Simulation summary

* Co2In5La4 in P2/m: r2SCAN meta-GGA mean spins by Hirshfeld partitioning (Co) 1.33 μB
* Co6GeSc12 in Im-3: r2SCAN meta-GGA mean spins by Hirshfeld partitioning (Co) 0.62 μB
* SrCoZn3 in Pm-3m: r2SCAN meta-GGA (remark: The state that began with all its spins parallel has lost its moments, and lies 37 meV per spin above this order in r2SCAN, which is far less than parallel spins do in the model. So its spins don't follow the model, and none of these values can be relied on) mean spins by Hirshfeld partitioning (Co) 1.05 μB
* NiPtRhV in I-4m2: r2SCAN meta-GGA mean spins by Hirshfeld partitioning (V) 0.57 μB